Simulation summary

Compound	Space group	Case	Method	Remark	Result
tetragonal rutile tin dioxide	-	Sn-site Pd, defect charge of 0	r²SCAN	such values missed their lab check, which had only other elements	Sn 3d ΔBE (initial state, defective minus perfect crystal, 2-atom average at 3.2 Å from the defect center) -0.04 eV; Sn 3d ΔBE (initial state, defective minus perfect crystal, 3-atom average at 3.7 Å from the defect center) 0.00 eV
alpha-tin monoxide	P4/nmm, tetragonal	H interstitial defect adjacent to a H interstitial defect, defect charge of 0	r²SCAN	such values missed their lab check, which had only other elements	initial-state ΔE_B(Sn 3d), defective minus perfect crystal, for a single atom 2.7 Å from the defect centre (lower signed value of 2 site types there) -0.20 eV; average initial-state Sn 3d core-level shift (CLS, binding-energy scale) from pristine bulk for 4 atoms in the shell 2.7 Å from the defect center, higher in value of the shell's 2 environments -0.03 eV; initial-state shift in Sn 3d core-electron binding energy (ΔCEBE) from its perfect-crystal value, for a single atom 2.8 Å from the defect center 0.06 eV; Sn 3d ΔBE (initial state, defective minus perfect crystal, 2-atom average at 4.7 Å from the defect center) -0.04 eV